CaEu4Ba [P4/mmm, #123] was studied in r2SCAN meta-GGA, where its wavenumber of the lowest-lying optical phonon at the Brillouin zone centre (negative if imaginary) equals 24.71 cm^-1. Within HSE12s, ScLuCS [R3m, #160] (remark: doubtful) is found to have a calculated E_g of 0.34 eV.